Within r²SCAN, ScNi₂Ge₃(001) (space group No. 139) (11.9 Å slab) is found to have an E_surf of 1.3 J/m^2.
Within r2SCAN+rVV10, a neutral native Te interstitial (Teᵢ) in CuHgInTe₃ (space group No. 8) (36-atom supercell, referenced to the pure elements) is found to have a ΔEf of 1.9 eV.
A15 W₃Si was studied in AM05, where its density of states N(E) averaged over approximately EF ± 0.4 eV equals 0.430 states/eV per atom.
Within r²SCAN, FeCo₂Pt₅Ni₂(110) (space group No. 10) (6.9 Å slab) is found to have a magnetic moment per atom of 1.2 μB/atom.
Within PBEsol, LaSc₅Zn₄(101) (space group No. 123) (6.5 Å slab) is found to have a density of states N(E) averaged over approximately EF ± 0.2 eV of 1.258 states/eV per atom.
Within r²SCAN, the neutral P vacancy (V_P) (next to 5 Re) in Re₃P₄ (space group No. 2) (35-site supercell) is found to have a density of states N(E) averaged over approximately EF ± 0.4 eV of 0.412 states/eV per atom.
Within PBEsol, FrCdI₃ (space group No. 12) is found to have an electron effective mass m* of 0.29 m_0.
Hf2TiSnS8 (space group P2/m) was studied in SOGGA (remark: doubtful: the gap is so narrow that the bands may be inverted), where its mh* (harmonic average over directions) equals 0.833 m_0.
The (110) surface of Pt2ZnSi2 (space group C2/m) (12.4 Å film) was studied in N12 (remark: doubtful: the cells may differ in a second way, such as a distortion that only some of them made, so their differences needn't come from the stated change), where its workfunction equals 4.6 eV.
Co₄SiGe (space group No. 26) was studied in r²SCAN, where its unit cell dimension a equals 3.757 Å, its unit-cell edge length b equals 7.062 Å and its c-axis lattice parameter equals 4.930 Å.
A Zr atom occupying a Ti lattice site (Zr_Ti) (next to 1 C and 5 N) in Ti₃HfCN₃ (space group No. 38) (8.33% Zr doping) was studied in r2SCAN+SOC, where its density of states N(E) averaged over approximately EF ± 0.4 eV equals 0.348 states/eV per atom.
Within PBEsol, a Fe atom occupying a Cu lattice site (Fe_Cu) in CuSbTe (space group No. 62) (site fraction 1/8) (remark: doubtful: the moment doesn't fit the electron count, so bands are partly filled on this k-mesh) is found to have a computed energy gap between occupied and unoccupied states of 0.000 eV.